| formula | symmetry | case | functional | remark | overall reaction energy, normalised to the number of atoms removed [eV] |
|---|---|---|---|---|---|
| bare α-Al2O3(0001) | - | reaction Al* + 3 CF3COOH(g) → Al vacancy holding 3 H + Al(CF3COO)3(g) at a top Al atom (originally bonded to 3 O), 1.37 nm² cell | ωB97M-V//r²SCAN+rVV10 | r2SCAN+rVV10 missed its lab check on which materials etch | -1.91 |
| AlF₃/α-AlF₃(011̄2) with one AlF₃ unit added | - | reaction Al* + 3 F* + 3 HNMe2(g) → Al(NMe2)3(g) + 3 HF(g) at the added Al atom (originally bonded to 5 F), 1.92 nm² cell | RPBE//r²SCAN+rVV10 | r2SCAN+rVV10 missed its lab check on which materials etch | 5.21 |
| ZrF₄ (β polymorph), (100) surface | - | reaction Zr* + 4 F* + 4 Si(CH3)3(OCH3)(g) → Zr vacancy + Zr(OCH3)4(g) + 4 SiF(CH3)3(g) at a top Zr atom (originally bonded to 6 F), 1.54 nm² cell | RPBE//r²SCAN+rVV10 | r2SCAN+rVV10 missed its lab check on which materials etch | 0.32 |
| bulk HfF4 | C2/c | etch reaction HfF4(s) + PEt3(g) → HfF4(PEt3)(g) | RPBE//r²SCAN+rVV10 | only r2SCAN+rVV10 has a lab check's verdict | -0.08 |